{"compound": "Ta2RhSe6", "space_group": "C2/m", "method": "r2SCAN+rVV10", "states at the Fermi level [per eV per atom]": 0.27}
{"compound": "C15H13Cl3LuN3O", "space_group": "P-1", "method": "r2SCAN+rVV10", "field gradient Vzz (Lu) [×10²¹ V/m²]": 5.43, "field gradient's asymmetry (Lu)": 0.64, "quadrupole coupling size (Lu) [MHz]": 458, "highest NQR line (Lu) [MHz]": 93.9, "field gradient Vzz (O) [×10²¹ V/m²]": -14.5, "field gradient's asymmetry (O)": 0.63}
{"compound": "Zr3SiO8", "space_group": "I-42m", "method": "HSE06", "computed least direct gap [eV]": 5.86, "computed band gap with spin-orbit coupling [eV]": 5.66}
{"compound": "Zr2Si (dizirconium silicide)", "space_group": "I4/mcm", "method": "r2SCAN", "mean Bader basin volume (Zr) [Å³]": 18.2, "mean Bader basin volume (Si) [Å³]": 21.8}
{"compound": "Cs2Cd3Cl8", "space_group": "C2/m", "method": "r2SCAN+rVV10", "field gradient Vzz (Cs) [×10²¹ V/m²]": -10.3, "field gradient's asymmetry (Cs)": 0.33, "quadrupole coupling size (Cs) [MHz]": 0.857, "highest NQR line (Cs) [MHz]": 0.182}
{"compound": "Y6Ni2S", "space_group": "P2_1/c", "method": "r2SCAN", "mean Bader charge (Y) [e]": 1.14, "mean Bader charge (Ni) [e]": -2.54, "mean Bader charge (S) [e]": -1.74}
{"compound": "CaYMgZn", "space_group": "P4mm", "method": "r2SCAN", "bulk modulus [GPa]": 39}
{"compound": "V8Zn2C3N3", "space_group": "P-3m1", "method": "r2SCAN", "electrons per atom (filled shells, N 2p)": 4.2, "band centre from the Fermi level (filled shells, N 2p) [eV]": -6.14}